Computed values

AlGaMgO4 [R3m] / WC / calculated band-gap energy: 2.92 eV
BaO6SnSrTi [F-43m, No. 216] / MACE-MPA-0 (machine-learned potential) / arithmetic mean of the Voigt and Reuss shear moduli: 93.86 GPa / E_VRH: 233.1 GPa / c11: 272.7 GPa / c12: 89.29 GPa / c44: 95.34 GPa
CoCl2, sheet / HSE06 hybrid DFT / calculated band-gap energy: 3.69 eV
La2O6ScY [P-3m1, No. 164] / DFT (PBE) / density ρ: 5.101 g/cc / mean nearest-neighbour distance: 2.306 Å / a-axis length: 3.808 Å / cell parameter along the c axis: 13.16 Å / ⟨d⟩ from the La site to its 5 NNs: 2.296 Å